1. rhombohedral Ba-Sr-Pt compound Ba₃SrPt (space group No. 166), Eu_{Sr} center, substituted fraction x = 1/7: SevenNet-l3i5 (machine-learned potential) energy of substitution 0.0 eV
2. Zr6ZnN (space group P-1), Bi substituting for Zr (13-fold site), 1 in 18: vdW-DF3-opt2 (remark: doubtful: it includes the strain energy of another functional's geometry) energy of substitution 0.2 eV
3. tetragonal La-Au-Zn-Ga compound La₂Au₃Zn₄Ga (space group No. 115), In_{Zn} center (site 1 of 3), substituted fraction x = 1/16: r2SCAN energy of substitution -0.1 eV
4. rhombohedral Pt-Cu compound PtCu₆ (space group No. 166), Ag_{Pt} center, substituted fraction x = 1/4: SG4 (remark: doubtful: it includes the strain energy of another functional's geometry) energy of substitution 0.8 eV
5. triclinic Hf₂ZrSn₂Se₁₀ (hafnium zirconium tin selenide) (space group No. 2), Sb_{Se} center (next to 1 Hf and 2 Sn), substituted fraction x = 1/20: PET-OMat-S (machine-learned potential) (remark: doubtful: it includes the strain energy of another functional's geometry) energy of substitution 1.0 eV
6. β-zinc molybdenum oxide, Ir_{Zn} center, substituted fraction x = 1/4: PBEsol energy of substitution 3.0 eV
7. inverse perovskite rubidium auride oxide, Se_{O} center, substituted fraction x = 1/7: r2SCAN energy of substitution 0.3 eV
8. monoclinic InGaPSb (space group No. 8), Al_{In} center (next to 1 P and 3 Sb), substituted fraction x = 1/9: r2SCAN energy of substitution -0.4 eV
9. orthorhombic KSn₂I₅ (potassium tin iodide) (space group No. 69), Ag_{Sn} center, substituted fraction x = 1/8: HSE06 energy of substitution 1.5 eV
10. TaWMo2N4 (space group P-3m1), Bi substituting for Mo, 1 in 8: r2SCAN+rVV10 energy of substitution 6.0 eV
11. monoclinic MgZnSnO₄ (magnesium zinc tin oxide) (space group No. 8), F_{O} center (site 5 of 6), substituted fraction x = 1/16: HSE06 (remark: doubtful: it includes the strain energy of another functional's geometry) energy of substitution 0.3 eV
12. orthorhombic Zr₄BN₂ (space group No. 63), O_{N} center, substituted fraction x = 1/12: SevenNet-0 (machine-learned potential) energy of substitution -1.4 eV
13. triclinic Fe₃Al₂Si₃ (iron aluminum silicide) (space group No. 2), Sn_{Al} center (15-fold site), substituted fraction x = 1/8: PET-OMat-S (machine-learned potential) energy of substitution 1.6 eV
14. SrNi3Al2 (space group P6/mmm), Zn substituting for Al, 1 in 12: OFR2 (remark: doubtful: it includes the strain energy of another functional's geometry) energy of substitution 0.6 eV
15. orthorhombic Au₄Si (gold silicide) (space group No. 20), Sn_{Si} center, substituted fraction x = 1/6: MACE-MPA-0 (machine-learned potential) (remark: doubtful) energy of substitution 0.4 eV
16. Zn2SiO4-V (space group Imma), Cd substituting for Zn (site 2 of 3), 1 in 8: PBEsol energy of substitution 1.0 eV